Computed values

compound & symmetry & system & functional & remark & result \\
\hline
LiSe$_{8}$ & C2/m & - & HSE06+D3(BJ) & - & formation enthalpy 0.0 eV/atom \\
MoSi$_{2}$C$_{3}$ & Imm2 & - & GGA-PBEsol & - & DOS near E$_{F}$ (about ±0.2 eV) 0.466 states/eV per atom; Voigt–Reuss–Hill shear modulus 91.62 GPa; E$_{Hill}$ 240.8 GPa; Poisson's ratio (Voigt–Reuss–Hill average) 0.314; polycrystalline longitudinal elastic wave velocity v$_{l}$ 8.503 km s⁻¹; polycrystalline transverse sound velocity 4.425 km s⁻¹ \\
MgCdZn$_{2}$ & I4/mmm & - & r2SCAN meta-GGA & doubtful & average electron speed at the Fermi level 12.01 10⁵ m/s \\
B$_{2}$NP & P$\bar{4}$m2 & - & HSE06 hybrid DFT & - & volume per atom 9 Å^3/atom \\
orthorhombic perovskite barium lead oxide & - & - & GGA-PBEsol & - & formation enthalpy -1.8 eV/atom \\
Cd$_{2}$Zn$_{4}$Se$_{4}$STe & P1 & fixed Mg$_{2}$Zn$_{4}$Se$_{4}$STe cell & r2SCAN meta-GGA & - & static dielectric constant 9 \\
TaNbPd & P4/nmm & - & PET-MAD-S 1.6 (machine-learned potential) & - & elastic tensor component C$_{44}$ 58.74 GPa; Poisson's ratio (Voigt–Reuss–Hill average) 0.374; polycrystalline longitudinal elastic wave velocity v$_{l}$ 4.114 km s⁻¹; polycrystalline transverse sound velocity 1.846 km s⁻¹; θ$_{D}$^el 240.9 K \\
Hf$_{3}$W$_{2}$ & R$\bar{3}$m & - & GGA-PBEsol & - & elastic tensor component C$_{33}$ 279.1 GPa; elastic tensor component C$_{44}$ 65.70 GPa; Poisson's ratio (Voigt–Reuss–Hill average) 0.295; polycrystalline longitudinal elastic wave velocity v$_{l}$ 4.039 km s⁻¹; polycrystalline transverse sound velocity 2.176 km s⁻¹; θ$_{D}$^el 272.0 K \\
WTiC$_{2}$ & P$\bar{6}$ & - & HSE03 & - & volume per atom 11 Å^3/atom \\
MgCdO$_{2}$ & R3m & - & HSE06 hybrid DFT & - & calculated minimum direct energy gap 2.180 eV \\
VRuPtAu & Pmmm & biaxial ε$_{∥}$ = -1.5%, (100) plane & GGA-PBEsol & - & lowest optical phonon frequency at Γ (imaginary shown as negative) -26.22 cm^-1 \\
BaSrRhNiO$_{6}$ & F$\bar{4}$3m & - & HSE06 hybrid DFT & - & net magnetization 0.5 μB/atom \\
rhombohedral Sb & R-3m & +3% biaxial strain in the (10-10) plane & r2SCAN meta-GGA & - & lowest optical phonon frequency at Γ (imaginary shown as negative) 106.4 cm^-1 \\
LaMn$_{2}$SbAs & Cmcm & - & HISS & - & net magnetization 1.8 μB/atom \\
ScInO & R$\bar{3}$m & - & SevenNet-0 (machine-learned potential) & doubtful: it relaxed to a cell whose proportions differ from the given one's by over 8% & volume per atom 19 Å^3/atom \\
In$_{4}$As$_{3}$P & Cm & - & GGA-PBEsol & - & Γ-point frequency of the computational cell's topmost phonon branch 298.7 cm^-1 \\
Ac$_{3}$H$_{3}$I$_{2}$ClBr$_{3}$ & Cm & - & rVV10 & - & volume per atom 30 Å^3/atom \\
VWS2Te2 & P-6m2 & - & rVV10 & - & volume per atom 22 Å^3/atom \\
Hf$_{5}$Pt$_{3}$ & P$\bar{4}$m2 & fixed Ti$_{5}$Pt$_{3}$ cell & PET-MAD-S 1.6 (machine-learned potential) & - & lowest optical phonon frequency at Γ (imaginary shown as negative) 96.02 cm^-1 \\
Ru$_{2}$O$_{2}$IBr$_{3}$ & P1 & fixed Nb$_{2}$O$_{2}$IBr$_{3}$ cell & r2SCAN meta-GGA & - & calculated VBM–CBM gap 0.0 eV \\
SrMg$_{2}$InSn & I4mm & strained +1.8% in shear between [110] and [001] & WC & - & DOS near E$_{F}$ (about ±0.2 eV) 0.269 states/eV per atom \\
BeCu$_{4}$S$_{4}$Te & R3m & - & GGA-PBEsol & - & volume per atom 17 Å^3/atom \\
CdHg$_{2}$In$_{3}$Sb$_{3}$Se$_{3}$ & Cm & - & r2SCAN meta-GGA & - & lowest optical phonon frequency at Γ (imaginary shown as negative) 20.72 cm^-1 \\
NaSr$_{2}$AcTeSe$_{3}$ & Pm & - & HSE06 hybrid DFT & - & formation enthalpy -2.0 eV/atom \\
HfZr$_{2}$SiO$_{8}$ & P$\bar{4}$2m & fixed HfZr$_{2}$TiO$_{8}$ cell & vdW-DF3-opt2 & - & calculated VBM–CBM gap 3.7 eV \\
Hf$_{2}$InO & R3m & - & r2SCAN meta-GGA & - & crystal density 12.12 g/cm3; average nearest-neighbour interatomic distance 2.508 Å; lattice constant a 3.124 Å; mean distance d$_{avg}$ of the 6 nearest atoms from the O site 2.319 Å \\
CsPb2F5 & I4/mmm & - & WC & - & calculated VBM–CBM gap 3.6 eV \\
zinc orthosilicate-III & - & strained +4.5% in shear between [001] and [010] & HSE06 hybrid DFT & - & average nearest-neighbour interatomic distance 1.725 Å; d$_{min}$(O–first shell) 1.627 Å; longest O–X distance (X = first-shell neighbor) 1.634 Å \\
SnFBr & C2/m & P = 2 GPa & r²SCAN+rVV10 & - & calculated VBM–CBM gap 2.5 eV \\
Al4AsSbBi2 & P2/m & at 0.5 GPa & PET-MAD-S 1.6 (machine-learned potential) & without LO-TO splitting & highest Γ-point phonon frequency 267 cm^-1 \\
Ti$_{2}$Bi$_{5}$Se$_{12}$ & C2/m & - & r2SCAN meta-GGA & - & formation enthalpy -0.6 eV/atom \\
Ca$_{4}$AlAs & P4/mmm & - & DFT-LDA & - & formation enthalpy -0.6 eV/atom \\